r²SCAN+rVV10//rev-vdW-DF2 gives the elementary step NH3* → NH2* + H* at the Al/Ir-terminated (110) surface of IrAl (remark: the same calculation in rev-vdW-DF2 missed its lab check) a forward barrier Ea,fwd, referenced to the adsorbed reactant of 1.24 eV and a transition-state energy referenced to the vapor-phase reactant of 0.13 eV.

optB88-vdW//rev-vdW-DF2 predicts that scission of surface-bound Mo(CO)2 into surface-bound Mo(CO) and CO on Mo(110) predosed with N to 10.7 atoms/nm² (lateral cell area: 1.12 nm²) (remark: the same calculation in rev-vdW-DF2 missed its lab check on clean surfaces' barriers; the surface itself rearranges; the layer has a lower arrangement that the search missed; the barrier may be too high, as the path starts above the reactants' lowest state; the layer rearranges into a higher form than its reference, and a lower one may exist) has a forward barrier Ea,fwd, referenced to the adsorbed reactant of 1.50 eV and an activation barrier for the back reaction starting from separately adsorbed products of 1.98 eV.

RPBE//rev-vdW-DF2 predicts that the surface reaction BBB* → B2* + B* on the Si-terminated MnP-type RhSi(011) surface (axes b < a < c) has a forward barrier Ea,fwd, referenced to the adsorbed reactant of 0.98 eV.

optB88-vdW//rev-vdW-DF2 predicts that the reaction COOH* → COH* + O* on Ru(10-11) (remark: the same calculation in rev-vdW-DF2 missed its lab check) has a forward barrier Ea,fwd, referenced to the adsorbed reactant of 0.69 eV.

optB88-vdW//rev-vdW-DF2 predicts that the elementary step Cu(C2H4)* + * → Cu* + C2H4* on Cu(111) (remark: the same calculation in rev-vdW-DF2 missed its lab check) has a forward barrier Ea,fwd, referenced to the adsorbed reactant of 0.73 eV.

RPBE//rev-vdW-DF2 gives dissociation of adsorbed SiH2I into SiHI* and H* on Si-terminated Mo3Si(110) a forward barrier Ea,fwd, referenced to the adsorbed reactant of 0.29 eV.

rev-vdW-DF2 predicts that θ-CuAl2(001), Al-terminated: cyclo[CH2CHCHCHCH2CHCHCH]* → cyclo[CH2CHCHCHCHCHCHCH]* + H* (remark: this method missed its lab check) has a forward barrier Ea,fwd, referenced to the adsorbed reactant of 1.13 eV.

rev-vdW-DF2 predicts that the elementary step SiFI* → SiI* + F* on the Si-terminated (011) surface of PtSi (axes b < a < c) (remark: this method missed its lab check) has a forward barrier Ea,fwd, referenced to the adsorbed reactant of 0.58 eV.

r²SCAN+rVV10//rev-vdW-DF2 predicts that Ti(NH2)I3(a) → TiI3(a) + NH2(a), TiN(100), N/Ti termination (remark: the same calculation in rev-vdW-DF2 missed its lab check) has a forward barrier Ea,fwd, referenced to the adsorbed reactant of 1.63 eV.

rev-vdW-DF2 gives the reaction Rh(acac)(CO)2* → Rh(CH3C(O)CHC(CH2)O)(CO)2* + H* on Rh(111) precovered with 1.3 acac per nm² (1.57 nm² cell, acac: acetylacetonate) (remark: this method missed its lab check on clean surfaces' barriers) a forward barrier Ea,fwd, referenced to the adsorbed reactant of 0.48 eV, a transition-state energy referenced to the vapor-phase reactant of -2.73 eV and a change in transition-state energy from the clean surface, with both energies relative to the gas of 0.20 eV.

optB88-vdW//rev-vdW-DF2 predicts that the reaction Ir(Cp)* → Ir* + (Cp)* on Si-terminated IrSi(011) (axes b < a < c) (remark: the same calculation in rev-vdW-DF2 missed its lab check; a much lower path may exist; DFT didn't follow the whole path) has a forward barrier Ea,fwd, referenced to the adsorbed reactant of 1.76 eV.

RPBE//rev-vdW-DF2 gives the reaction Ti(CH3CH(CH3)O)4* → Ti(CH3CH(CH3)O)3* + CH3CH(CH3)O* on Si-terminated C54-TiSi2(111) precovered with 17.6 Ti per nm² (lateral cell area: 1.82 nm²) (remark: an adsorbed state may be short-lived; only an estimate, as no saddle converged) a forward barrier Ea,fwd, referenced to the adsorbed reactant of 0.19 eV.

optB88-vdW//rev-vdW-DF2 gives CHNH2(a) → NH2(a) + CH(a), HfN(100), Hf/N termination (remark: the same calculation in rev-vdW-DF2 missed its lab check; the program warned about an electronic state) a forward barrier Ea,fwd, referenced to the adsorbed reactant of 0.95 eV.

rev-vdW-DF2 gives the reaction Ta((CH3)3CN)* → Ta(CH3C(CH2)(CH3)N)* + H* on N-terminated ε-TaN(10-11) (remark: this method missed its lab check) a forward barrier Ea,fwd, referenced to the adsorbed reactant of 0.31 eV.

r²SCAN+rVV10//rev-vdW-DF2 predicts that the reaction CH3CH2CH2CH* → CH3CH2CH2C* + H* on Ir(111) (remark: the same calculation in rev-vdW-DF2 missed its lab check; the saddle is mainly another motion than the bond's breaking) has a forward barrier Ea,fwd, referenced to the adsorbed reactant of 0.13 eV.

RPBE//rev-vdW-DF2 gives SiH2F2* → SiHF2* + H* on the Mo/Si-terminated (110) surface of tetragonal MoSi2 (remark: it probably has a faster way to split) a forward barrier Ea,fwd, referenced to the adsorbed reactant of 0.06 eV and a transition-state energy referenced to the vapor-phase reactant of -0.50 eV.

r²SCAN+rVV10//rev-vdW-DF2 predicts that Br atom transfer from adsorbed SiBrI to the Si-terminated (112) surface of tetragonal WSi2, leaving SiI* (remark: the same calculation in rev-vdW-DF2 missed its lab check) has a forward barrier Ea,fwd, referenced to the adsorbed reactant of 0.29 eV.

r²SCAN+rVV10//rev-vdW-DF2 predicts that the elementary step CH3C* → CH3* + C* on Al3Ti(110) with Al termination (remark: the same calculation in rev-vdW-DF2 missed its lab check) has a forward barrier Ea,fwd, referenced to the adsorbed reactant of 1.83 eV.

r²SCAN+rVV10//rev-vdW-DF2 predicts that the dissociation of SiH3N(C(CH3)(NCH3))(CH3)* into SiH2N(C(CH3)(NCH3))(CH3)* and H* on Ni/Si-terminated NiSi(111) (remark: the same calculation in rev-vdW-DF2 missed its lab check; the barrier may be too low, as DFT didn't follow the whole path; it probably has a faster way to split) has a forward barrier Ea,fwd, referenced to the adsorbed reactant of 0.09 eV and a transition-state energy referenced to the vapor-phase reactant of -2.64 eV.

RPBE//rev-vdW-DF2 gives the reaction AlH(Cp)* → Al(Cp)* + H* on Al-terminated RuAl(100) a forward barrier Ea,fwd, referenced to the adsorbed reactant of 0.27 eV.

optB88-vdW//rev-vdW-DF2 predicts that CH3N(CH3)CHC(CH2)O* -> CH3N(CH2)CHC(CH2)O* + H* on δ-Ni2Si(100) with Ni termination, in the b < a < c setting (remark: the same calculation in rev-vdW-DF2 missed its lab check) has a forward barrier Ea,fwd, referenced to the adsorbed reactant of 1.08 eV.

RPBE//rev-vdW-DF2 gives the reaction SiH2N(CH3)2* → SiHN(CH3)2* + H* on Si-terminated NiSi2(111) a forward barrier Ea,fwd, referenced to the adsorbed reactant of 0.63 eV.

optB88-vdW//rev-vdW-DF2 gives the reaction HCHO* → HCO* + H* on Al-terminated Al3Ta(110) (remark: the same calculation in rev-vdW-DF2 missed its lab check) a forward barrier Ea,fwd, referenced to the adsorbed reactant of 1.01 eV and a transition-state energy referenced to the vapor-phase reactant of -0.65 eV.

rev-vdW-DF2 gives the surface reaction cyclo[CH(SiI)CHCHCHCH]* → (C5H5)* + SiI* over the Si-terminated (111) plane of CoSi2 (remark: this method missed its lab check) a forward barrier Ea,fwd, referenced to the adsorbed reactant of 0.55 eV.